DFT results

[PBEsol] cubic TiH₂, neutral V_H defect, periodic cell with 48 atoms: DOS within ~0.4 eV of EF = 0.463 states/eV per atom
[PBEsol] Ge, As_Ge defect, As doping level: 12.5%: DOS within ~0.4 eV of EF = 0.316 states/eV per atom
[PBE] TiTaSi₄ [C2, No. 5]: DOS within ~0.4 eV of EF = 0.400 states/eV per atom
[AM05] PbGeCSi [R3m, No. 160], neutral V_C defect, periodic cell with 28 atoms: DOS within ~0.4 eV of EF = 0.216 states/eV per atom
[LDA] BaAl₄ [I4/mmm, No. 139], +1.5% biaxial strain in the (001) plane: DOS within ~0.4 eV of EF = 0.291 states/eV per atom
[LDA] alpha-Sc: DOS within ~0.4 eV of EF = 1.653 states/eV per atom
[r2SCAN] C16 Zr₂Rh: DOS within ~0.4 eV of EF = 1.199 states/eV per atom
[PBEsol] Au3Ag2Cu7 [P-4m2], Mn substituting for Cu (site 2 of 4), 7.14% Mn (remark: doubtful): DOS within ~0.4 eV of EF = 0.327 states/eV per atom
[r2SCAN] ZrGeSi [F222, No. 22]: DOS within ~0.4 eV of EF = 0.323 states/eV per atom
[optB88-vdW] ordered Mg₀.₅Zn₀.₅Se [P4/mmm, No. 123] (remark: doubtful): DOS within ~0.4 eV of EF = 0.133 states/eV per atom
[r²SCAN+D3(BJ)] fcc Ca: DOS within ~0.4 eV of EF = 1.041 states/eV per atom
[PBE] ordered Hf₀.₅Ti₀.₅W₂ [F4̄3m, No. 216]: DOS within ~0.4 eV of EF = 0.485 states/eV per atom
[PBE] Cu₃InGa₂S₃Se₃ [P31m, No. 157]: DOS within ~0.4 eV of EF = 0.263 states/eV per atom
[PBE] TaSiC₂ [R3m, No. 160], P_Si defect, on 1 of 7 sublattice sites: DOS within ~0.4 eV of EF = 0.377 states/eV per atom
[r²SCAN+D3(BJ)] HfTiS2Se2 [Pm] (remark: doubtful: the average over energy may be far from the value at the Fermi level itself, and can even change the other way): DOS within ~0.4 eV of EF = 0.098 states/eV per atom
[PBEsol] Mn₂CoCuSb₂ [R3m, No. 160], neutral V_Mn defect (4-fold site), periodic cell with 24 atoms: DOS within ~0.4 eV of EF = 0.449 states/eV per atom, spin polarisation of the electronic states near the Fermi level = 45.24 %, total magnetization of the cell = 25.39 μB, maximum local spin moment = 3.631 μB
[r²SCAN+D3(BJ)] Mo₃ReS₈ [Pmm2, No. 25], As_S defect (site 3 of 4), As doping level: 6.25% (remark: doubtful: the average over energy may be far from the value at the Fermi level itself, and can even change the other way): DOS within ~0.4 eV of EF = 0.265 states/eV per atom
[PBEsol] NiAs-type CrSb [P63/mmc], (11-20) surface, 6.0 Å film: DOS within ~0.4 eV of EF = 0.690 states/eV per atom, spin polarisation of the electronic states near the Fermi level = 24.91 %, maximum local spin moment = 3.421 μB
[r2SCAN] IrCoNiAl₃ [P4mm, No. 99], neutral V_Ni defect, periodic cell with 24 atoms: DOS within ~0.4 eV of EF = 0.305 states/eV per atom, spin polarisation of the electronic states near the Fermi level = 17.25 %, total magnetization of the cell = 2.1 μB, maximum local spin moment = 0.790 μB
[rev-vdW-DF2] NbW₃Te₈ [Pm, No. 6], neutral V_Te defect (site 8 of 8), periodic cell with 24 atoms: DOS within ~0.4 eV of EF = 0.402 states/eV per atom
[LDA] Y₃InP₄ [Pm3̄m, No. 221], neutral Y_In defect, periodic cell with 32 atoms: DOS within ~0.4 eV of EF = 0.184 states/eV per atom
[PBEsol] SnGe₂ [P3m1, No. 156], neutral V_Sn defect (site 2 of 2), periodic cell with 24 atoms: DOS within ~0.4 eV of EF = 0.280 states/eV per atom
[WC] Zr₄WC₅ [R3̄m, No. 166]: DOS within ~0.4 eV of EF = 0.241 states/eV per atom
[BLYP] Ta2W4CN5 [Cm]: DOS within ~0.4 eV of EF = 0.406 states/eV per atom
[GFN1-xTB (tight binding)] CSi₃ [R3m, No. 160], neutral V_Si defect (next to 4 Si), periodic cell with 28 atoms (remark: doubtful: it relaxed to a cell whose proportions differ from the given one's by over 8%): DOS within ~0.4 eV of EF = 0.114 states/eV per atom
[PBEsol] Ti₇CN₆ [R3̄m, No. 166], Zr_Ti defect (site 2 of 4), Zr doping level: 14.3%: DOS within ~0.4 eV of EF = 0.376 states/eV per atom
[LDA] NbMoSe4 [P-6m2], neutral Mo vacancy, 24-atom cell: DOS within ~0.4 eV of EF = 0.750 states/eV per atom
[GFN1-xTB (tight binding)] SnPt₃S₂Se₆ [P3m1, No. 156]: DOS within ~0.4 eV of EF = 0.207 states/eV per atom
[GFN1-xTB (tight binding)] Si4Ge3C [P-43m], Mg substituting for Si, 1 in 16: DOS within ~0.4 eV of EF = 0.298 states/eV per atom
[PBE] MoW2N3 [R32], neutral N vacancy, 24-atom cell: DOS within ~0.4 eV of EF = 0.460 states/eV per atom
[LDA] Fe [Fm3̄m, No. 225] (remark: doubtful): DOS within ~0.4 eV of EF = 1.605 states/eV per atom
[PBE] TiMoN₂ [P6̄m2, No. 187]: DOS within ~0.4 eV of EF = 0.340 states/eV per atom